First-principles data

[r2SCAN] CoAl (Pm3̄m), uniaxial strain ε_zz, z ⊥ (100), ε_xx = ε_yy = ε_xy = 0 (remark: run without spin, though a magnetic state lies lower at the highest stress): interatomic distance for the most elongated Co–Co neighbor pair under 15% tensile strain = 3.243 Å, interatomic distance for the most elongated Co–Co neighbor pair under 18% tensile strain = 3.327 Å, interatomic distance for the most elongated Co–Co neighbor pair under 21% tensile strain = 3.412 Å, interatomic distance for the most elongated Co–Co neighbor pair under 24% tensile strain = 3.497 Å, interatomic distance for the most elongated Co–Co neighbor pair under 27% tensile strain = 3.581 Å
[PBEsol] Co (P63/mmc), in tension along [2-1-10], other stresses relaxed: interatomic distance for the most elongated Co–Co neighbor pair under 0% tensile strain = 2.457 Å, interatomic distance for the most elongated Co–Co neighbor pair under 1% tensile strain = 2.482 Å, interatomic distance for the most elongated Co–Co neighbor pair under 2.5% tensile strain = 2.519 Å, interatomic distance for the most elongated Co–Co neighbor pair under 5% tensile strain = 2.580 Å, interatomic distance for the most elongated Co–Co neighbor pair under 6.2% tensile strain = 2.611 Å, interatomic distance for the most elongated Co–Co neighbor pair under 7.5% tensile strain = 2.642 Å